First-principles data

When CsRb2IrO4 in I-4m2, #119 is calculated with SevenNet-0 (machine-learned potential), the VRH shear modulus G is 11.03 GPa, the Hill-averaged Young's modulus is 28.95 GPa, the elastic stiffness constant C11 is 55.30 GPa, the elastic stiffness constant C12 is 28.78 GPa, the elastic stiffness constant C13 is 13.63 GPa and the elastic stiffness constant C33 is 28.78 GPa. We ran MACE-MPA-0 (machine-learned potential) on Co3Al2B2 in Cmmm, #65 and found that its VRH shear modulus G is 84.25 GPa, its Hill-averaged Young's modulus is 220.1 GPa, its polycrystalline Poisson's ratio ν (Hill average) is 0.306, its longitudinal sound velocity v_l (polycrystalline) is 6.989 km s⁻¹, its S-wave velocity of the polycrystalline material is 3.692 km s⁻¹ and its Debye temperature (elastic) is 576.5 K. We ran PET-OMat-S (machine-learned potential) on HfTa2Se4 in C2/m, #12 and found that its VRH shear modulus G is 51.73 GPa, its Hill-averaged Young's modulus is 131.3 GPa, its polycrystalline Poisson's ratio ν (Hill average) is 0.270, its longitudinal sound velocity v_l (polycrystalline) is 4.082 km s⁻¹, its S-wave velocity of the polycrystalline material is 2.292 km s⁻¹ and its Debye temperature (elastic) is 276.9 K. We ran PBEsol on Ba2SnTe3 in P-3m1 and found that its VRH shear modulus G is 18.81 GPa, its Hill-averaged Young's modulus is 48.05 GPa, its elastic stiffness constant C11 is 58.65 GPa, its elastic stiffness constant C12 is 17.49 GPa and its elastic stiffness constant C13 is 29.63 GPa. We ran MACE-MPA-0 (machine-learned potential) on Fe5Ge7 in I4mm, #107 and found that its VRH shear modulus G is 53.45 GPa, its Hill-averaged Young's modulus is 135.1 GPa, its elastic stiffness constant C11 is 171.2 GPa, its elastic stiffness constant C12 is 88.84 GPa, its elastic stiffness constant C13 is 51.95 GPa and its elastic stiffness constant C33 is 142.5 GPa. We ran PET-OMAD-S (machine-learned potential) on InGaAl5N7 in R3m and found that its VRH shear modulus G is 98.18 GPa, its Hill-averaged Young's modulus is 249.4 GPa, its elastic stiffness constant C11 is 335.6 GPa, its elastic stiffness constant C12 is 114.2 GPa, its elastic stiffness constant C13 is 85.22 GPa and its elastic stiffness constant C33 is 389.7 GPa. We ran SevenNet-l3i5 (machine-learned potential) on ordered Ba0.25Ca0.75S in P4/mmm, #123 (on the lattice of BaSr3S4) and found that its VRH shear modulus G is 20.55 GPa, its Hill-averaged Young's modulus is 50.26 GPa, its elastic stiffness constant C11 is 61.83 GPa, its elastic stiffness constant C12 is 17.79 GPa, its elastic stiffness constant C13 is 16.46 GPa and its elastic stiffness constant C33 is 48.76 GPa. We ran PET-OMat-S+D3(BJ) (machine-learned potential) on ordered Hg0.8Mg0.2Se0.8Te0.2 in Imm2, #44 and found that its VRH shear modulus G is 12.71 GPa, its Hill-averaged Young's modulus is 34.88 GPa, its polycrystalline Poisson's ratio ν (Hill average) is 0.372, its longitudinal sound velocity v_l (polycrystalline) is 2.978 km s⁻¹, its S-wave velocity of the polycrystalline material is 1.344 km s⁻¹ and its Debye temperature (elastic) is 145.3 K.